First-principles data

We ran r2SCAN-D4/SMD//B3LYP-D4 on OH⁻ attack on a GeH(SiH3)F-SiH3 cluster representing SiGe with Ge–Si bond rupture in aqueous medium (3 further explicit waters, etchant at 1 mol/L, associative path) (remark: this method missed its lab check; in ωB97M-V/SMD it lies below a neighboring minimum, so is no barrier from that side) and found that its Gibbs free energy of the first transition state (Ge-O bond formation and 2 H transfers) relative to the separated reactants at 25 °C is 26.1 kJ mol⁻¹. We ran LC-ωPBE-D3(BJ)/SMD//B3LYP-D4 on the oxidation of the Si–Ge bond in the SiGe cluster model SiH2(OH)-GeH3 by H2O2 in aqueous solution (3 further explicit waters, etchant at 1 mol/L, multistep oxidation) (remark: this method missed its lab check; in ωB97M-V/SMD it lies below a neighboring minimum, so is no barrier from that side) and found that its Gibbs free energy of the first transition state (Si-O bond formation and 2 H transfers) relative to the separated reactants at 25 °C is 74.8 kJ mol⁻¹ and its relative Gibbs energy of TS2 (2 H transfers, 25 °C, separated reactants = 0) is 76.0 kJ mol⁻¹. We ran PBE0-D3(BJ)/SMD//B3LYP-D4 on the aqueous cleavage of the Si-N bond of Si(NH2)2-NH in the ring Si(NH2)2NH(SiH2NH)2 (a cluster model of silicon nitride) by F⁻ (3 further explicit waters, etchant at 1 mol/L, associative path) (remark: this method missed its lab check; in ωB97M-V/SMD it lies below a neighboring minimum, so is no barrier from that side) and found that its first transition-state free energy referenced to the reactants at infinite separation (silicon–fluorine bond formation, 25 °C) is 54.7 kJ mol⁻¹. When the aqueous cleavage of the Si-H bond of Si(OSiH3)(SiH3)2-H (a cluster model of silicon's native oxide) by OH⁻ (3 further explicit waters, etchant at 1 mol/L, associative path) is calculated with ωB97M-V/SMD//B3LYP-D4 (remark: this method missed its lab check; in ωB97M-V/SMD it lies below a neighboring minimum, so is no barrier from that side), the G_rel of the Si–O bond-forming, H-transfer transition state TS1 (25 °C, zero at separated reactants) is 33.0 kJ mol⁻¹. We ran PBE0-D3(BJ)/SMD//B3LYP-D4 on the H3PO4-aided reaction of Si(NH2)2(OH)-NHSiH3 (SiN cluster model) with liquid water to break the Si-N bond (3 further explicit waters, etchant at 1 mol/L, associative path) (remark: this method missed its lab check; the vibrations don't confirm a saddle) and found that its first transition-state free energy referenced to the reactants at infinite separation (silicon–oxygen bond formation, 25 °C) is 9.5 kJ mol⁻¹. When the Ge–H bond-breaking reaction of Ge(SiH3)2F–H, a cluster model for SiGe, with OH⁻(aq) (3 further explicit waters, etchant at 1 mol/L, associative path) is calculated with LC-ωPBE-D3(BJ)/SMD//B3LYP-D4 (remark: this method missed its lab check; in ωB97M-V/SMD it lies below a neighboring minimum, so is no barrier from that side), the Gibbs free energy of the first transition state (Ge-O bond formation and 2 H transfers) relative to the separated reactants at 25 °C is 32.7 kJ mol⁻¹. We ran LC-ωPBE-D3(BJ)/SMD//B3LYP-D4 on H3O⁺-assisted hydrolytic Si–C bond rupture in aqueous medium (SiF3-CH2SiH3 cluster for SiC or SiCO) (3 further explicit waters, etchant at 1 mol/L, associative path) (remark: this method missed its lab check; in ωB97M-V/SMD it lies below a neighboring minimum, so is no barrier from that side; the vibrations don't confirm a saddle; probably too high, as the hydronium must stay beside the bond) and found that its first transition-state free energy referenced to the reactants at infinite separation (silicon–oxygen bond formation, 25 °C) is 65.3 kJ mol⁻¹. When the aqueous cleavage of the Si-Cl bond of SiH2(SiH3)-Cl (a cluster model of silicon after a halogen's etch) by water (helped by HF) (3 further explicit waters, etchant at 1 mol/L, associative path) is calculated with PBE0-D3(BJ)/SMD//B3LYP-D4 (remark: this method missed its lab check; no saddle was found, so a constrained structure stands in for it), the first transition-state free energy referenced to the reactants at infinite separation (silicon–oxygen bond formation, 25 °C) is 37.1 kJ mol⁻¹. When the aqueous cleavage of the Si-O bond of Si(OH)2-O in the ring Si(OH)2O(SiH2O)3 (a cluster model of SiO2) by acid hydrolysis with H3O⁺ (3 further explicit waters, etchant at 1 mol/L, associative path) is calculated with LC-ωPBE-D3(BJ)/SMD//B3LYP-D4 (remark: this method missed its lab check; in ωB97M-V/SMD it lies below a neighboring minimum, so is no barrier from that side; probably too high, as the hydronium must stay beside the bond), the first transition-state free energy referenced to the reactants at infinite separation (silicon–oxygen bond formation, 25 °C) is 86.3 kJ mol⁻¹ and the Gibbs free energy change from the isolated reactants to the second transition state (hydrogen transfer) at 25 °C is 85.6 kJ mol⁻¹. When the Si–Br bond-breaking reaction in water between HF and the SiH2(SiH3)–Br cluster model of halogen-etched Si (3 further explicit waters, etchant at 1 mol/L, associative path) is calculated with PBE0-D3(BJ)/SMD//B3LYP-D4 (remark: this method missed its lab check; in ωB97M-V/SMD it lies below a neighboring minimum, so is no barrier from that side), the Gibbs free energy of the first transition state (Si-F bond formation and 2 H transfers) relative to the separated reactants at 25 °C is 27.9 kJ mol⁻¹. We ran PBE0-D3(BJ)/SMD//B3LYP-D4 on the aqueous cleavage of the Ge-Ge bond of GeH(GeH3)2-GeH3 (a cluster model of germanium) by OH⁻ (3 further explicit waters, etchant at 1 mol/L, direct path with no adduct) (remark: this method missed its lab check; no saddle was found, so a constrained structure stands in for it; in ωB97M-V/SMD it lies below a neighboring minimum, so is no barrier from that side) and found that its free energy of activation for step 1 (Ge-Ge bond rupture with Ge-O bond formation) relative to the separate reactants at 25 °C is 98.6 kJ mol⁻¹. When the aqueous cleavage of the Hf-N bond of Hf(NH2)3-NHHf(NH2)3 (a cluster model of a nitrogen-rich nitride of Hf) by HCl (3 further explicit waters, etchant at 1 mol/L, its parts already together, a path on which the metal first binds the new group) is calculated with PBE0-D3(BJ)/SMD//B3LYP-D4 (remark: this method missed its lab check; the vibrations don't confirm a saddle; includes the metal's uptake of water; the metal may hold too few waters; forms with a further bridge, which can be much lower, were left out), the first transition-state free energy referenced to the reactants at infinite separation (hafnium–chlorine bond formation, 25 °C) is -396.4 kJ mol⁻¹. We ran r2SCAN-D4/SMD//B3LYP-D4 on the aqueous cleavage of the Si-O bond of Si(OH)2F-OSiH3 (a cluster model of SiO2) by acid hydrolysis with H3O⁺ (1 further explicit water, etchant at 1 mol/L, associative path) (remark: this method missed its lab check; in ωB97M-V/SMD it lies below a neighboring minimum, so is no barrier from that side; with so few waters the separated reactants lie too high, so the etchant seems too reactive) and found that its G_rel of the Si–O bond-forming, H-transfer transition state TS1 (25 °C, zero at separated reactants) is 73.5 kJ mol⁻¹. We ran ωB97M-V/C-PCM//B3LYP-D4 on the Ge(GeH3)(OH)2-GeH3 + HF reaction in water (Ge-Ge cleavage, Ge cluster model) (3 further explicit waters, etchant at 1 mol/L, associative path) (remark: this method missed its lab check; in ωB97M-V/SMD it lies below a neighboring minimum, so is no barrier from that side) and found that its Gibbs free energy of the first transition state (Ge-F bond formation and 2 H transfers) relative to the separated reactants at 25 °C is 56.0 kJ mol⁻¹. When the aqueous cleavage of the Si-Br bond of SiH2(SiH3)-Br (a cluster model of silicon after a halogen's etch) by F⁻ (3 further explicit waters, etchant at 1 mol/L, associative path) is calculated with LC-ωPBE-D3(BJ)/SMD//B3LYP-D4 (remark: this method missed its lab check; no saddle was found, so a constrained structure stands in for it), the first transition-state free energy referenced to the reactants at infinite separation (silicon–fluorine bond formation, 25 °C) is 31.8 kJ mol⁻¹ and the Gibbs free energy of TS2 (Si–Br bond cleavage) relative to the separated reactants at 25 °C is 2.1 kJ mol⁻¹. We ran PBE0-D3(BJ)/SMD//B3LYP-D4 on the acidic hydrolysis of SiH3-Br with H3O⁺ in aqueous solution (Si–Br bond scission) (3 further explicit waters, etchant at 1 mol/L, associative path) (remark: this method missed its lab check; no saddle was found, so a constrained structure stands in for it; probably too high, as the hydronium must stay beside the bond) and found that its first transition-state free energy referenced to the reactants at infinite separation (silicon–oxygen bond formation, 25 °C) is 53.0 kJ mol⁻¹. When F⁻-induced scission of the Si-Br bond of the halogen-etched Si model cluster SiH(SiH3)2-Br in water (3 further explicit waters, etchant at 1 mol/L, associative path) is calculated with ωB97M-V/C-PCM//B3LYP-D4 (remark: this method missed its lab check; no saddle was found, so a constrained structure stands in for it), the first transition-state free energy referenced to the reactants at infinite separation (silicon–fluorine bond formation, 25 °C) is 38.5 kJ mol⁻¹ and the Gibbs free energy of TS2 (Si–Br bond cleavage) relative to the separated reactants at 25 °C is -32.5 kJ mol⁻¹. We ran PBE0-D3(BJ)/SMD//B3LYP-D4 on the aqueous oxidation of the Si-Ge bond of Si(OSiH3)(GeH3)2-GeH3 (a cluster model of SiGe under its native oxide) by HO2⁻ (3 further explicit waters, etchant at 1 mol/L, multistep oxidation) (remark: this method missed its lab check; no saddle was found, so a constrained structure stands in for it; in ωB97M-V/SMD it lies below a neighboring minimum, so is no barrier from that side) and found that its first transition-state free energy referenced to the reactants at infinite separation (silicon–oxygen bond formation, 25 °C) is 28.7 kJ mol⁻¹. When the aqueous cleavage of the Si-O bond of Si(CH2Cl)(OH)2-OSiH3 (a cluster model of a low-k film or a silane's monolayer) by water (helped by H3PO4) (3 further explicit waters, etchant at 1 mol/L, associative path) is calculated with LC-ωPBE-D3(BJ)/SMD//B3LYP-D4 (remark: this method missed its lab check; in ωB97M-V/SMD it lies below a neighboring minimum, so is no barrier from that side), the G_rel of the Si–O bond-forming, H-transfer transition state TS1 (25 °C, zero at separated reactants) is 82.1 kJ mol⁻¹ and the ΔG(separated reactants → TS2) for Si–O bond cleavage with transfer of hydrogen at 25 °C is 87.0 kJ mol⁻¹. We ran PBE0-D3(BJ)/SMD//B3LYP-D4 on HF2⁻ attack on a NbO(OH)2-ONbO(OH)2 cluster representing Nb2O5 with Nb–O bond rupture in aqueous medium (3 further explicit waters, etchant at 1 mol/L, a path on which the metal first binds the new group) (remark: this method missed its lab check; in ωB97M-V/SMD it lies below a neighboring minimum, so is no barrier from that side; includes the metal's uptake of water; the metal may hold too few waters; forms with a further bridge, which can be much lower, were left out) and found that its G_rel of the Nb–F bond-forming, H-transfer transition state TS1 (25 °C, zero at separated reactants) is -0.1 kJ mol⁻¹. When the aqueous wet-etch step in which water, with help from HF, breaks the Si-F bond of the fluorinated SiO2 model cluster Si(OSiH3)3-F (3 further explicit waters, etchant at 1 mol/L, associative path) is calculated with ωB97M-V/SMD//B3LYP-D4 (remark: this method missed its lab check; in ωB97M-V/SMD it lies below a neighboring minimum, so is no barrier from that side), the G_rel of the Si–O bond-forming, H-transfer transition state TS1 (25 °C, zero at separated reactants) is 63.0 kJ mol⁻¹. We ran DLPNO-CCSD(T)/CBS//B3LYP-D4 plus ωB97M-V/SMD solvation on the attack of aqueous HF on Si(SiH3)2(OH)–H (molecular model of Si) with Si–H bond rupture (3 further explicit waters, etchant at 1 mol/L, associative path) (remark: this method missed its lab check; in ωB97M-V/SMD it lies below a neighboring minimum, so is no barrier from that side) and found that its Gibbs free energy of the first transition state (Si-F bond formation and 2 H transfers) relative to the separated reactants at 25 °C is 75.2 kJ mol⁻¹. We ran LC-ωPBE-D3(BJ)/SMD//B3LYP-D4 on the aqueous cleavage of the Si-H bond of Si(GeH3)2F-H (a cluster model of SiGe) by OH⁻ (3 further explicit waters, etchant at 1 mol/L, associative path) (remark: this method missed its lab check; in ωB97M-V/SMD it lies below a neighboring minimum, so is no barrier from that side) and found that its Gibbs free energy of the first transition state (Si-O bond formation and 2 H transfers) relative to the separated reactants at 25 °C is 36.0 kJ mol⁻¹. We ran LC-ωPBE-D3(BJ)/SMD//B3LYP-D4 on the aqueous cleavage of the Si-Si bond of SiH-Si under the dimer of a nine-atom cage cut from Si(100) and capped with H (a cluster model of silicon) by HF (3 further explicit waters, etchant at 1 mol/L, direct path with no adduct) (remark: this method missed its lab check; no saddle was found, so a constrained structure stands in for it) and found that its Gibbs energy of the first transition state relative to the separated reactants (Si-F forms, Si-Si breaks and 2 H transfers, 25 °C) is 134.9 kJ/mol. When the aqueous cleavage of the Si-O bond of SiF2-O in the ring SiF2O(SiH2O) (a cluster model of strained SiO2) by acid hydrolysis with H3O⁺ (3 further explicit waters, etchant at 1 mol/L, associative path) is calculated with DLPNO-CCSD(T)/CBS//B3LYP-D4 plus ωB97M-V/SMD solvation (remark: this method missed its lab check; no saddle was found, so a constrained structure stands in for it; probably too high, as the hydronium must stay beside the bond), the first transition-state free energy referenced to the reactants at infinite separation (silicon–oxygen bond formation, 25 °C) is 38.1 kJ mol⁻¹. When the splitting of the silicon model compound Si(SiH3)2F-SiH3 at the Si-Si bond by the OH⁻ anion in water (3 further explicit waters, etchant at 1 mol/L, associative path) is calculated with PBE0-D3(BJ)/SMD//B3LYP-D4 (remark: this method missed its lab check; in ωB97M-V/SMD it lies below a neighboring minimum, so is no barrier from that side), the G_rel of the Si–O bond-forming, H-transfer transition state TS1 (25 °C, zero at separated reactants) is 21.3 kJ mol⁻¹. We ran ωB97M-V/SMD//B3LYP-D4 on the aqueous cleavage of the Si-H bond of SiHF2-H by HF2⁻ (3 further explicit waters, etchant at 1 mol/L, associative path) (remark: this method missed its lab check; no saddle was found, so a constrained structure stands in for it; in ωB97M-V/SMD it lies below a neighboring minimum, so is no barrier from that side) and found that its first transition-state free energy referenced to the reactants at infinite separation (silicon–fluorine bond formation, 25 °C) is 25.3 kJ mol⁻¹. We ran r2SCAN-D4/SMD//B3LYP-D4 on the wet-etch step in which aqueous H2O2 breaks the Si-O bond of the SiO2 cluster model Si(OH)2F-OSiH3 while keeping its own O-O bond (3 further explicit waters, etchant at 1 mol/L, associative path) (remark: this method missed its lab check; in ωB97M-V/SMD it lies below a neighboring minimum, so is no barrier from that side) and found that its G_rel of the Si–O bond-forming, H-transfer transition state TS1 (25 °C, zero at separated reactants) is 35.9 kJ mol⁻¹. When the Ge–H bond-breaking reaction of Ge(SiH3)F2–H, a cluster model for SiGe, with OH⁻(aq) (3 further explicit waters, etchant at 1 mol/L, associative path) is calculated with ωB97M-V/SMD//B3LYP-D4 (remark: this method missed its lab check; no saddle was found, so a constrained structure stands in for it), the G_rel of the Ge–O bond-forming, H-transfer transition state TS1 (25 °C, zero at separated reactants) is 32.3 kJ mol⁻¹ and the Gibbs free energy of TS2 (Ge–H bond cleavage) relative to the separated reactants at 25 °C is 79.1 kJ mol⁻¹. When the hydrolytic cleavage of the Si-C bond in aqueous Si(OH)3-CH3 (a cluster representing a low-k OSG dielectric) (3 further explicit waters, in pure water, associative path) is calculated with PBE0-D3(BJ)/SMD//B3LYP-D4 (remark: this method missed its lab check; in ωB97M-V/SMD it lies below a neighboring minimum, so is no barrier from that side), the Gibbs free energy of the first transition state (Si-O bond formation and 2 H transfers) relative to the separated reactants at 25 °C is 103.9 kJ mol⁻¹. We ran r2SCAN-D4/SMD//B3LYP-D4 on the breaking of the Ga-N bond in a cluster model of GaN, Ga(OH)2(H2O)-NHGa(OH)2(H2O), on reaction with H3PO4 in the aqueous phase (3 further explicit waters, etchant at 1 mol/L, a path on which the metal first binds the new group) (remark: this method missed its lab check; no saddle was found, so a constrained structure stands in for it; includes the metal's uptake of water; the metal may hold too few waters; forms with a further bridge, which can be much lower, were left out) and found that its first transition-state free energy referenced to the reactants at infinite separation (gallium–oxygen bond formation, 25 °C) is -18.2 kJ mol⁻¹. We ran DLPNO-CCSD(T)/CBS//B3LYP-D4 plus ωB97M-V/SMD solvation on the aqueous cleavage of the Si-Si bond of SiH(NH2)2-SiH3 (a cluster model of silicon-rich nitride) by HF2⁻ (3 further explicit waters, etchant at 1 mol/L, associative path) (remark: this method missed its lab check; in ωB97M-V/SMD it lies below a neighboring minimum, so is no barrier from that side) and found that its first transition-state free energy referenced to the reactants at infinite separation (silicon–fluorine bond formation, 25 °C) is 39.8 kJ mol⁻¹.